Compound & Symmetry & Case & Method & Result \\
\hline
palmierite-type barium orthovanadate & - & Zr$_{Ba}$ (6-fold site), 8.33% Zr & vdW-DF2 & net μ$_{spin}$ per cell 2 μ_B \\
LaCuO$_3$(010) surface & Ama2 & 6.3 Å film & PBEsol & valence band maximum below the vacuum level 4.73 eV \\